{"formula": "Mo3Si (trimolybdenum silicide)", "sg": "Pm-3n", "case": "V_MoV_Si", "xc": "RPBE", "remark": "the same calculation in r2SCAN missed its lab check on diffusion in compounds", "Em [eV]": 1.77, "Ea of diffusion including the defect formation energy, stoichiometric compound at 300 °C [eV]": 6.55, "migration energy referenced to the lowest-energy metastable state on the migration path [eV]": 1.67}
{"formula": "rock-salt zirconium nitride", "case": "B in an interstitial position, minimum-energy geometry along the jump path", "xc": "RPBE", "remark": "a rival form or path lies close; not checked against measurements", "V_rel [Å^3]": 14.1}
{"formula": "monoclinic HfO2", "sg": "P21/c", "case": "Cu on Hf's site, charge -1, spin 1, about C1 symmetry, nucleus: Hf with 7 O at 2.04 to 2.24 Å, 3.08 Å from the atom with the most spin", "xc": "r2SCAN on HSE06 geometries", "remark": "hardly checked against measurements for such a metal; the ground state is unsure; the isotropic part lacks core polarization", "isotropic component of the ¹⁷⁷Hf hyperfine tensor [MHz]": -5.60, "¹⁷⁷Hf anisotropic hyperfine parameter b (A∥ = a + 2b) [MHz]": 0.27}
{"formula": "α-cristobalite SiO2(101) with 4.9 single silanols per nm²", "case": "reaction O-WF5* + H2O + H2O → O-WF4(OH)* + HF + H2O (co-reactant's ligand exchange; following O-H* + WF6 → O-WF5* + HF; the grafted W is bonded to one O of the surface), 1.63 nm² cell", "xc": "r2SCAN+rVV10", "remark": "this method missed its lab check on barriers", "activation barrier relative to the adsorbed state [eV]": 0.82, "transition-state energy relative to the separated reactants [eV]": -0.59, "reverse barrier height with respect to the products in their adsorbed state [eV]": 0.78, "effective energy barrier including the desorption step (largest climb from any state to any later state) [eV]": 1.48}
{"formula": "bare Ru(0001)", "case": "inhibitor layer of acetic acid (bound by AcOH → C2H3O2* + ½ H2), 1.57 nm² cell", "xc": "rev-vdW-DF2//r2SCAN+rVV10", "remark": "r2SCAN+rVV10 missed its lab check on layers' densities and losses", "saturation uptake per unit area, until sites run out or further molecules gain over 1.2 eV less than the first [molecules per nm²]": 7.6}
{"formula": "amorphous oxide with a metal composition of In:Ga:Zn = 2:1:1", "case": "In atom (neighbours O at 2.04, 2.11, 2.13 and 2.13 Å; H at 1.86 Å; nearest metal In at 3.27 Å; 1.86 Å from the defect) at interstitial H (charge 0; as H on metal; nearest metals In at 1.9 Å, Ga at 2.5 Å, In at 3.0 Å, Zn at 3.2 Å and In at 3.3 Å)", "xc": "LAK on r2SCAN geometries", "remark": "a learned potential made the glass; the structure isn't a minimum in HSE06; the isotropic part lacks core polarization; this form is never the stable one in HSE06", "¹¹⁵In hyperfine tensor average (Axx + Ayy + Azz)/3 [MHz]": -511, "principal ¹¹⁵In hyperfine coupling constant of least magnitude [MHz]": -464, "¹¹⁵In hyperfine coupling tensor principal component (intermediate in magnitude) [MHz]": -527, "largest-magnitude eigenvalue of the In-115 hyperfine matrix [MHz]": -543}
{"formula": "the aqueous cleavage of the Si-Ge bond of SiH(GeH3)2-GeH3 (a cluster model of SiGe) by HF2⁻", "case": "3 further explicit waters, etchant at 1 mol/L, associative path", "xc": "ωB97M-V/C-PCM//B3LYP-D4", "remark": "this method missed its lab check; the change with temperature is unreliable; rough, as its top isn't a saddle; ωB97M-V's barriers for Ge and SiGe are far above those from measured etch rates", "per-bond log10 TST rate (rate in s⁻¹) for 1 M etchant at T = 80 °C": -3.1}
{"formula": "SiH3(NMe2) adsorbed on bare InP(110)", "case": "not dissociated, surface concentration 0.68E14 cm-2", "xc": "ωB97M-V//r2SCAN+rVV10", "remark": "the same calculation in r2SCAN+rVV10 missed its lab check", "adsorption energy, defined as E(adsorbate/surface) − E(surface) − E(free adsorbate) [eV]": -1.16}
{"formula": "diamond cubic Si", "sg": "Fd-3m", "case": "Mn on Si's site, charge -1, spin 2, about Cs symmetry, nucleus: Si with 4 Si at 2.32 to 2.36 Å, 3.92 Å from the atom with the most spin, mean of 2 alike", "xc": "PBEsol on HSE06 geometries", "remark": "may be spin-contaminated", "site spin magnetisation (Voronoi-cell integration) [electrons]": 0.020}
{"formula": "CaZn2", "sg": "Imma", "case": "r2SCAN structure, axes a < b < c", "xc": "HSE06 + Boltzmann transport with a constant mean free path", "remark": "the same calculation in r2SCAN missed its lab check; the mean Hall coefficient's sign depends on the scattering that is assumed", "ordinary Hall coefficient R0 at 295 K in a weak field parallel to a (negative for electron-like carriers) [×10⁻¹⁰ m³/C]": -1.65, "ordinary RH (B ∥ b, B → 0, 295 K) [×10⁻¹⁰ m³/C]": -1.38, "weak-field ordinary Hall constant at 295 K for a c-axis field (positive if hole-like) [×10⁻¹⁰ m³/C]": 1.87, "ordinary RH at 295 K (low-field limit, directional average, negative if electron-like) [×10⁻¹⁰ m³/C]": -0.384}
{"formula": "β-gallium(III) oxide", "case": "N dopant on an O site, 4i Wyckoff site, 3 Ga neighbours, mean distance 1.87 Å, chemical potentials set to the elemental phases", "xc": "HSE06", "remark": "not checked against measurements", "formation energy (EF = Eg/2) [eV]": 4.45, "most stable charge state with the Fermi level at midgap [e]": 0.00, "formation energy at the VBM for charge state +1 [eV]": 2.79, "formation energy at the VBM for charge state 0 [eV]": 4.45, "formation energy at the VBM for charge state -1 [eV]": 7.43}
{"formula": "hydroxyl-covered (0001) face of alpha-Al2O3 with 15.3 bridged OH groups/nm²", "case": "band of the O-H stretch of OH bonded to two Al (the lower in wavenumber of 2 such; one mode per cell) at the reacting site before the step O-H* + SiCl4 → O-SiCl3* + HCl, cell area 1.4 nm²", "xc": "PBEsol", "avg. bond length (stretching bonds) [angstrom]": 0.973}
{"formula": "ordered Ga0.125Al0.875N", "sg": "Cm", "case": "Zr dopant on an Al site, ordered alloy, 4-fold N-coordinated 4b site, mean host bond length 1.89 Å, optimal growth conditions for incorporation on this site, μ(Zr) = -2.88 eV and μ(Al) = -2.23 eV with respect to the elements", "xc": "r2SCAN with HSE06 band edges", "remark": "not checked against measurements", "formation energy at the VBM for charge state +1 [eV]": -1.17, "formation energy at the VBM for charge state -1 [eV]": 8.69, "formation energy at the VBM for charge state -2 [eV]": 13.88, "formation energy (EF = Eg/2) [eV]": 1.44}
{"formula": "titanium at the [1-10] tilt Σ11 (113) symmetric coincidence-site-lattice grain boundary in FCC Cu", "case": "preferred segregation site, areal solute density 1/0.85 nm⁻²", "xc": "r²SCAN", "minimum Ti-Cu distance from the solute [angstrom]": 2.57, "Bader charge of the Ti solute [e]": 1.40, "Hirshfeld magnetic moment of the titanium solute [μ_B]": 0.00, "Voronoi volume VV of solute Ti [Å^3]": 12.8}
{"formula": "amorphous oxide with a metal composition of In:Ga:Zn = 5:1:3", "case": "Zn atom (bonded to 4 O; 3.85 Å from the defect) at interstitial H (charge -1; as H on metal; nearest metals In at 1.8 Å, In at 2.1 Å, Zn at 2.3 Å, In at 3.2 Å and In at 3.3 Å)", "xc": "LAK on r2SCAN geometries", "remark": "such values missed their lab check; a learned potential made the glass; usually not the lowest form at this charge; includes a lasting rearrangement of the glass; the sign means little, as η is near 1", "nuclear quadrupole coupling constant C_Q of ⁶⁷Zn [MHz]": -42.2}
{"formula": "gas-phase dissociative electron attachment e⁻ + ZnEt2(SMe2) → ZnEt(SMe2) + C2H5⁻", "xc": "B2GP-PLYP-D3(BJ)//ωB97X-D3(BJ)", "remark": "not checked against measurements", "thermodynamic energy threshold E_thr at 0 K [eV]": 3.16}
{"formula": "InH2(CO) + H⁺ + 2e⁻ channel in the electron ionization of gas-phase InH3(CO)", "xc": "r2SCAN-D4//ωB97X-D3(BJ)", "remark": "not checked against measurements", "thermodynamic energy threshold E_thr at 0 K [eV]": 16.54}
{"formula": "Zn + Re system (two neutral atoms in free space)", "case": "lowest electronic state found, interaction energy divided by the bare nuclear Coulomb repulsion", "xc": "scalar-relativistic r2SCAN", "remark": "not checked against measurements; lacks spin-orbit coupling, which matters here", "screening function at r = 1.6 Å": 0.000567, "screening function at r = 1.8 Å": 0.000264, "screening function at r = 2 Å": 0.000103, "screening function at r = 2.2 Å": 2.52e-05, "screening function at r = 2.4 Å": -1.94e-06, "screening function at r = 2.6 Å": -1.5e-05}
{"formula": "free-standing (001) slab of polar orthorhombic (Pca21) Hf0.5Zr0.5O2 with 6 cation layers", "case": "polar axis c, Hf and Zr in alternate planes, with 2 × (O added as a peroxide) on each face per 26 Å² cell, faces named by its polarization as cut", "xc": "r2SCAN+rVV10", "remark": "not checked against measurements; the film left that phase as it relaxed, and what it became depends on the search; rough, as the bare film leaves this phase", "adsorption energy per O atom as peroxide, relative to the bare film and O2 (negative if favorable) [eV]": 0.227}
{"formula": "InGaZnO4 (IGZO)", "sg": "P2/m", "case": "defect pair of a vacant Zn site and H in an interstitial position, cation-ordered cell, M = 1 μB at charge +2, M = 0 μB at charge +1", "xc": "HSE06", "remark": "such barriers missed their lab check, and real ones can be far lower", "height of the crossing point above the initial-state minimum in the configuration coordinate diagram, electron capture at q = +2 [eV]": 0.47, "ΔEb for e⁻ capture (Marcus), initial charge state +2 [eV]": 0.84, "classical thermal barrier for hole capture from the 1D configuration-coordinate model, starting charge state +1 [eV]": 0.10, "non-radiative hole-capture barrier by Marcus theory, starting from charge state +1 [eV]": 0.11}
{"formula": "polar orthorhombic (Pca21) ZrO2 with Lu on 12.5% of the cation sites and Ta on 12.5% of the cation sites", "case": "zero stress, one Zr24Lu4Ta4O64 SQS supercell, coherent switching path through the t-phase", "xc": "r2SCAN+rVV10", "mean anion displacement relative to the cations [angstrom]": 0.572, "anion effective charge Z_eff averaged over its displacement [e]": -1.97}
{"formula": "conversion of [MoO2(OH)2(H2O)] to [MoO2(C6H5O2)(OH)(H2O)] in water with uptake of C6H6O2 and release of H2O", "case": "ligand, in any protonation state: catecholate", "xc": "r2SCAN-D4/SMD//B3LYP-D4 with no outer waters", "remark": "not checked against measurements, and ωB97M-V/SMD's mean absolute error on binding constants is 8.1 log units", "logarithmic equilibrium constant log K at 25 °C": 0.9}
{"formula": "wurtzite Al0.75Sc0.25N:Hf with 6.25% cation-site substitution and 2.08% of cation sites vacant for charge compensation", "case": "(0001) film, biaxial strain ε = +2%, one quasi-random cation arrangement in an Al32Sc12Hf3N48 cell", "xc": "r²SCAN", "remark": "not checked against measurements", "unit-cell edge length a [angstrom]": 3.342, "lattice constant c [angstrom]": 4.823}
{"formula": "gas-phase dissociative electron attachment e⁻ + Sb(vinyl)Cl2 → Sb(vinyl)Cl + Cl⁻", "xc": "CCSD(T)//ωB97X-D3(BJ)", "remark": "not checked against measurements", "thermodynamic energy threshold E_thr at 0 K [eV]": -0.18}
{"formula": "Zn(C2H5)F* on Rh(111)", "xc": "rev-vdW-DF2", "remark": "some starts fell apart, so it may be short-lived", "d(Zn_ads–Rh_surf), shortest [angstrom]": 2.67, "d(F_ads–Rh_surf), shortest [angstrom]": 2.13, "Zn–C bond distance in the adsorbate [angstrom]": 1.98, "maximum C–H bond distance in the adsorbate [angstrom]": 1.11, "internal C-C bond length of the adsorbate [angstrom]": 1.52, "Zn–F bond distance in the adsorbate [angstrom]": 1.96}
{"formula": "the reaction NH3* + Br* → NH2* + HBr* on Si-terminated C49-TiSi2(021) (axes a < c < b)", "xc": "rev-vdW-DF2", "remark": "not checked against measurements", "ΔEr (each adsorbed species calculated separately) [eV]": 0.71}
{"formula": "BF3 on a suspended single layer of MoS2", "case": "not dissociated, surface concentration 0.72E14 cm-2", "xc": "r2SCAN+rVV10", "remark": "not checked against measurements", "adsorption energy, defined as E(adsorbate/surface) − E(surface) − E(free adsorbate) [eV]": -0.26}
{"formula": "gas-phase dissociative electron attachment e⁻ + AlMeBr2 → AlMeBr⁻ + Br", "xc": "CCSD(T)//ωB97X-D3(BJ)", "remark": "not checked against measurements", "thermodynamic energy threshold E_thr at 0 K [eV]": 2.67}
{"formula": "C2H6* on Ni(111)", "xc": "rev-vdW-DF2", "remark": "this method missed its lab check", "energy of adsorption (negative = exothermic) [eV]": -0.24, "formation energy relative to CH4(g) and H2(g) [eV]": 0.48}
{"formula": "the reaction Mo(CH3)I3* → MoI3* + CH3* on Mo(110)", "xc": "harmonic transition-state theory on RPBE//rev-vdW-DF2", "remark": "DFT didn't follow the whole path; the saddle is mainly another motion than the bond's breaking; further bonds break past the saddle", "base-10 logarithm of the forward reaction rate constant in s⁻¹ at 200 °C": 6.9, "base-10 logarithm of the forward reaction rate constant in s⁻¹ at 300 °C": 7.8, "base-10 logarithm of the forward reaction rate constant in s⁻¹ at 400 °C": 8.5}
{"formula": "clean cobalt (0001) surface", "case": "ordered monolayer of the carboxylic acid C9H18O2 (R-COOH → RCOO* + ½ H2, R = octyl), grafting density 5.44 molecules/nm², 2 per simulation cell", "xc": "rev-vdW-DF2", "count of tail torsion angles in the gauche state [per cell]": 0, "average number of bonds between adsorbate and surface, Nb [per molecule]": 2, "mean d(O_mol–Co_surf) [angstrom]": 1.98}
{"formula": "dissociation step *COOH → *CO + *OH on the (110) facet of W", "xc": "rev-vdW-DF2", "remark": "this method missed its lab check", "reaction barrier measured from the adsorbed reactant [eV]": 0.38}